First-principles data

Al2H3N3 [Cmc21]; DFT (r2SCAN); electronic contribution to the dielectric constant: 3.37; lowest Γ-point optical vibrational wavenumber: 187 cm^-1; highest zone-centre phonon wavenumber with the longitudinal-optical (LO) correction: 3403 cm^-1; average frequency of the IR-active modes: 386 cm^-1
BeAl3 [Pm-3m], (221) surface; DFT (PBEsol); surface formation energy: 1.08 J m-2
Be2Ge3O8 [Pmn21]; DFT (r2SCAN); theoretical density: 5.43 g/cm3; decomposition energy (negative if stable): 52 meV per atom; E_coh: 5.36 eV/atom
Cl2Cs2GeI2 [Cmcm]; r2SCAN+rVV10; E_f: -1.51 eV/atom